Calculations on tetragonal La2PtZn3Ga4 (space group P-4m2, #115) with r²SCAN yield a plasma frequency of 4.72 eV, a rms Fermi velocity of 6.47 ×10⁵ m/s, a resistivity times mean free path of 15.3 ×10⁻¹⁶ Ω m², a lowest plasma frequency of 4.26 eV, a highest plasma frequency of 4.93 eV and a resistivity times mean free path along best axis of 14.1 ×10⁻¹⁶ Ω m².
Calculations on tetragonal YTaPt6 (space group P4/mmm, #123) with r²SCAN yield a plasma frequency of 1.92 eV, a rms Fermi velocity of 4.35 ×10⁵ m/s, a resistivity times mean free path of 70.7 ×10⁻¹⁶ Ω m², a lowest plasma frequency of 1.89 eV, a highest plasma frequency of 1.93 eV and a resistivity times mean free path along best axis of 68.4 ×10⁻¹⁶ Ω m².
With r²SCAN+rVV10, we obtain for monoclinic PdIr3Se8 (space group C2/m, #12) a plasma frequency of 3.48 eV, a rms Fermi velocity of 4.63 ×10⁵ m/s, a resistivity times mean free path of 20.2 ×10⁻¹⁶ Ω m², a lowest plasma frequency of 2.85 eV, a highest plasma frequency of 3.84 eV and a resistivity times mean free path along best axis of 17.8 ×10⁻¹⁶ Ω m².
With r²SCAN, we obtain for hexagonal Sc3Hf2Sb3 (space group P6_3/mcm, #193) a plasma frequency of 3.22 eV, a rms Fermi velocity of 4.39 ×10⁵ m/s, a resistivity times mean free path of 22.1 ×10⁻¹⁶ Ω m², a lowest plasma frequency of 2.70 eV, a highest plasma frequency of 4.07 eV and a resistivity times mean free path along best axis of 15.4 ×10⁻¹⁶ Ω m².
Calculations on monoclinic Ca4MgGa (space group C2/c, #15) with r²SCAN yield a plasma frequency of 2.80 eV, a rms Fermi velocity of 3.14 ×10⁵ m/s, a resistivity times mean free path of 23.1 ×10⁻¹⁶ Ω m², a lowest plasma frequency of 2.01 eV, a highest plasma frequency of 3.59 eV and a resistivity times mean free path along best axis of 17.5 ×10⁻¹⁶ Ω m².
Calculations on monoclinic Sr3Ag3In (space group C2/m, #12) with r²SCAN yield a plasma frequency of 2.91 eV, a rms Fermi velocity of 4.02 ×10⁵ m/s, a resistivity times mean free path of 25.6 ×10⁻¹⁶ Ω m², a lowest plasma frequency of 2.01 eV, a highest plasma frequency of 3.58 eV and a resistivity times mean free path along best axis of 17.4 ×10⁻¹⁶ Ω m².
Calculations on orthorhombic Sr6IrAu2 (space group Pnnm, #58) with r²SCAN yield a plasma frequency of 1.91 eV, a rms Fermi velocity of 3.17 ×10⁵ m/s, a resistivity times mean free path of 46.3 ×10⁻¹⁶ Ω m², a lowest plasma frequency of 1.71 eV, a highest plasma frequency of 2.11 eV and a resistivity times mean free path along best axis of 39.3 ×10⁻¹⁶ Ω m².
With r²SCAN, we obtain for monoclinic Rh3Zn (space group C2/m, #12) a plasma frequency of 5.66 eV, a rms Fermi velocity of 4.04 ×10⁵ m/s, a resistivity times mean free path of 7.10 ×10⁻¹⁶ Ω m², a lowest plasma frequency of 3.66 eV, a highest plasma frequency of 7.10 eV and a resistivity times mean free path along best axis of 4.54 ×10⁻¹⁶ Ω m².
With r²SCAN, we obtain for monoclinic La8IrGe2 (space group C2/m, #12) a plasma frequency of 1.46 eV, a rms Fermi velocity of 1.84 ×10⁵ m/s, a resistivity times mean free path of 46.6 ×10⁻¹⁶ Ω m², a lowest plasma frequency of 1.05 eV, a highest plasma frequency of 1.83 eV and a resistivity times mean free path along best axis of 31.9 ×10⁻¹⁶ Ω m².
Calculations on orthorhombic AgIn8Ga2 (space group Immm, #71) with r²SCAN yield a plasma frequency of 7.51 eV, a rms Fermi velocity of 11.1 ×10⁵ m/s, a resistivity times mean free path of 10.0 ×10⁻¹⁶ Ω m², a lowest plasma frequency of 7.41 eV, a highest plasma frequency of 7.69 eV and a resistivity times mean free path along best axis of 9.52 ×10⁻¹⁶ Ω m².
Calculations on rhombohedral MgRuIr2Ga4 (space group R-3m, #166) with r²SCAN yield a plasma frequency of 4.82 eV, a rms Fermi velocity of 6.94 ×10⁵ m/s, a resistivity times mean free path of 15.2 ×10⁻¹⁶ Ω m², a lowest plasma frequency of 3.07 eV, a highest plasma frequency of 5.49 eV and a resistivity times mean free path along best axis of 11.6 ×10⁻¹⁶ Ω m².
With r²SCAN, we obtain for orthorhombic CaPd2Ge (space group Cmcm, #63) a plasma frequency of 4.42 eV, a rms Fermi velocity of 6.09 ×10⁵ m/s, a resistivity times mean free path of 16.6 ×10⁻¹⁶ Ω m², a lowest plasma frequency of 2.17 eV, a highest plasma frequency of 5.20 eV and a resistivity times mean free path along best axis of 12.1 ×10⁻¹⁶ Ω m².
Calculations on tetragonal SrNi2P2 (space group P4/nmm, #129) with r²SCAN yield a plasma frequency of 4.25 eV, a rms Fermi velocity of 4.02 ×10⁵ m/s, a resistivity times mean free path of 12.3 ×10⁻¹⁶ Ω m², a lowest plasma frequency of 2.90 eV, a highest plasma frequency of 4.79 eV and a resistivity times mean free path along best axis of 9.62 ×10⁻¹⁶ Ω m².
With r²SCAN, we obtain for orthorhombic Na4AuTl (space group Fmmm, #69) a plasma frequency of 3.78 eV, a rms Fermi velocity of 6.96 ×10⁵ m/s, a resistivity times mean free path of 25.9 ×10⁻¹⁶ Ω m², a lowest plasma frequency of 2.97 eV, a highest plasma frequency of 4.73 eV and a resistivity times mean free path along best axis of 18.3 ×10⁻¹⁶ Ω m².
With r²SCAN, we obtain for tetragonal BaIr4Si4 (space group I4/m, #87) a plasma frequency of 3.05 eV, a rms Fermi velocity of 3.92 ×10⁵ m/s, a resistivity times mean free path of 24.5 ×10⁻¹⁶ Ω m², a lowest plasma frequency of 1.69 eV, a highest plasma frequency of 4.70 eV and a resistivity times mean free path along best axis of 11.9 ×10⁻¹⁶ Ω m².
Calculations on monoclinic Pd3Pt4Cu (space group C2/m, #12) with r²SCAN yield a plasma frequency of 4.68 eV, a rms Fermi velocity of 3.06 ×10⁵ m/s, a resistivity times mean free path of 8.13 ×10⁻¹⁶ Ω m², a lowest plasma frequency of 4.08 eV, a highest plasma frequency of 4.97 eV and a resistivity times mean free path along best axis of 7.06 ×10⁻¹⁶ Ω m².